Q: What does r2SCAN give for diffusion of the interstitial N along the Σ3 (111)[1-10] symmetric tilt grain boundary in CsCl-type IrAl (remark: not checked against measurements)?
A: The migration barrier in the easiest direction minus the bulk's, plus the segregation energy is -2.04 eV.

Q: What does LDA on r2SCAN+rVV10 geometries give for WZ AlN(0001) between (0001)-oriented ruthenium plates with no voltage across them (8 cation planes thick, hcp Ru strained to fit the film, abrupt single-domain model, with 1/3 N removed for each outermost cation at its top interface, at the bottom electrode) (remark: the same calculation in r2SCAN+rVV10 missed its lab check; a band edge may be pinned at the Fermi level; includes any change in the interface's bonding)?
A: The ΔΦ_B for electrons (P away from electrode − P toward electrode) is -0.24 eV.

Task: estimate the PBEsol result for the band of the rock of CH3 bonded to O (6 modes per cell) at the reacting site before the step O-Hf(OMe)3* → O-HfH(OMe)2* + H2C=O (earlier: Hf(OMe)4 monomer binds at O-H and loses OMe as MeOH) on α-cristobalite SiO2(101) with a single-silanol density of 4.9 nm⁻² (supercell cross-section 1.6 nm²) (remark: not checked against measurements).
Answer: out-of-plane IR intensity per cell 3.8 km/mol

Q: What does rev-vdW-DF2//r2SCAN+rVV10 give for the reaction AlI2* + F* → Al vacancy + AlFI2(g) at a top Al atom (originally bonded to 5 F) on α-AlF3(11-20) (1.39 nm^2 surface supercell) (remark: not checked against measurements; a state may be metastable)?
A: The desorption energy of the volatile etch product is 2.88 eV.

Task: estimate the HSE06+D3(BJ)//r2SCAN+rVV10 result for the Bi cluster of 6 atoms on β-Si3N4(10-10) carrying 4.5 NH2/nm² and 4.5 NH/nm² (lowest-energy geometry found, no chemical reaction with the support) (remark: the same calculation in r2SCAN+rVV10 missed its lab check).
Answer: energy gain per atom on clustering of isolated adatoms (positive if clustering is favorable) 1.81 eV, E_b = (E_slab + n E_atom − E_cluster/slab)/n 2.31 eV and fragmentation energy into adsorbed clusters of 4 and 2 atoms 0.88 eV

Q: What does rev-vdW-DF2 give for SiH4* dissociation into SiH3* and H* on Si-terminated NiSi2(111) with 13.0 preadsorbed Ni atoms per nm² (cell cross-section 1.15 nm^2) (remark: this method missed its lab check on clean surfaces' barriers)?
A: The E_a from the adsorbed reactant is 0.09 eV, the reverse barrier referenced to the products adsorbed separately is 0.55 eV and the transition-state energy referenced to the vapor-phase reactant is -1.44 eV.

Q: What does DD-PBE0 on HSE06 geometries give for the scandium-niobium pair (Sc_Hf–Nb_Hf) in m-hafnium oxide (charge -1, spin 1/2, about C1 symmetry, nucleus: Hf with 7 O at 2.02 to 2.26 Å, 3.39 Å from the atom with the most spin) (remark: hardly checked against measurements for such a metal; the isotropic part lacks core polarization)?
A: The A_iso(¹⁷⁷Hf) is 25.4 MHz and the dipolar ¹⁷⁷Hf hyperfine coupling constant T (A∥ = a_iso + 2T) is 0.55 MHz.

Task: estimate the HSE06 result for Na on Al's site in wurtzite AlN (P63mc) (charge +1, spin 3/2, about C3v symmetry, nucleus: Al with 4 N at 1.86 to 1.90 Å, 3.22 Å from the atom with the most spin, mean of 3 alike) (remark: the isotropic part lacks core polarization).
Answer: principal ²⁷Al hyperfine coupling of smallest magnitude -3.29 MHz, intermediate-magnitude principal component of A(²⁷Al) -3.79 MHz and largest-magnitude principal value of the ²⁷Al hyperfine tensor -4.09 MHz